Formula  Space group  System  Method  Remark  Result
bare Cu2O(111)  -  reaction AlMe3 → AlMe2* + Me* (dissociative adsorption), slab area 1.24 nm² per cell  RPBE//r2SCAN+rVV10  not checked against measurements; includes a rearrangement of the surface; the reference surface relaxed to a lower form  energy of adsorption of the unreacted species (exothermic taken as negative) -1.03 eV
0.5 ML O/Mo(110) in the (2×1) phase with O in threefold hollows  -  reaction MoO2Cl2 → MoO2Cl* + Cl* (dissociative adsorption), periodic surface cell, 1.12 nm²  rev-vdW-DF2//r2SCAN+rVV10  not checked against measurements  ΔE_rxn from the separated reactants to the product, at the most favourable site found -2.41 eV
amorphous In-Zn-O with In:Zn = 1:2  -  In atom (bonded to 6 O at 2.12 to 2.34 Å), quenched sample no. 6, free of defects  LAK on r2SCAN geometries  such values missed their lab check, which had only other elements; a learned potential made the glass; the sign means little, as η is near 1  ¹¹⁵In quadrupolar coupling constant C_Q -103 MHz
rock-salt zirconium mononitride  Fm3̄m  Zr-vacancy-assisted migration of Zr-site Pd, path: the lowest for long-range travel  PBEsol  a rival form or path lies close; not checked against measurements  migration volume (positive if pressure raises the barrier) 4.0 Å3; minimum ∂Em/∂ε_biax over orientations, (001) plane, tensile strain positive -152 meV/%; strain derivative of the migration barrier for biaxial strain in the (001) plane (tensile positive), maximum over orientations -88 meV/%; (∂Em/∂ε)_min over orientations, uniaxial stress along [100], tension positive -64 meV/%; upper limit over orientations of the slope of hopping barrier versus tensile strain, uniaxial loading along [100] -10 meV/%
pristine RuAl(110)  -  ordered monolayer of the carboxylic acid C5H10O2 (R-COOH → RCOO* + ½ H2, R = butyl), 5.32 × 10¹⁴ molecules/cm², 2 per cell  r2SCAN+rVV10 on rev-vdW-DF2 geometries  not checked against measurements; r2SCAN+rVV10's magnetism here may be an artefact  reaction energy per molecule relative to the uncoated surface and gas-phase molecules (negative = favorable) -1.65 eV; surface work function prior to functionalisation 4.81 eV
Co on Mo's site beside an adatom of H in free-standing monolayer 2H-MoS2  -  -  rev-vdW-DF2  not checked against measurements  formation energy when neutral (from hcp Co, H2 gas and bcc Mo) 3.54 eV
non-crystalline LaAlO₃  -  reaction Al-O + NH3 → Al-NH2 + H-O of one molecule with one Al-O bond, at the transition state, for one typical 1.79 Å Al–O bond, with the attacked Al bonded to 4 O and the leaving O to 2 Al and 1 La at 93° and 126° to the bond  r2SCAN+rVV10  a learned potential made the glass; other bonds change too; the attacked bond doesn't fully break  Bader charge on Al at the site of attack 2.48 e; leaving O Bader charge -1.56 e; Bader charge on the N atom of the molecule -1.62 e; q_Bader(transferred H) 0.55 e
W(OH)₂Cl₄ + H₂O → W(OH)₃Cl₃ + HCl protolysis transition state in the gas phase  -  on the singlet potential energy surface  ωB97X-D3(BJ)  -  imag. freq. (abs. value) 631 cm-1; sum of Hirshfeld charges on the atoms of the first reactant -0.02 e